First-principles data

Crystal & Symmetry & Theory & Result \\
\hline
Y5Pd2In4 & Pbam & r2SCAN, with independent particles & film's extinction coefficient k at 193 nm 2.00; film's refractive index n at 193 nm 1.12; thickness for an optical density of 3 at 193 nm 56 nm \\
beta-LiGaO2 & - & r2SCAN with the gap of HSE06, with independent particles & film's extinction coefficient k at 193 nm 0.27; film's refractive index n at 193 nm 1.97 \\
Fe5Co & P-3m1 & r2SCAN, with independent particles & film's extinction coefficient k at 193 nm 1.61; film's refractive index n at 193 nm 0.82 \\
Ti3Zn2O & P4_132 & r2SCAN, with independent particles & film's extinction coefficient k at 193 nm 1.78; film's refractive index n at 193 nm 1.18 \\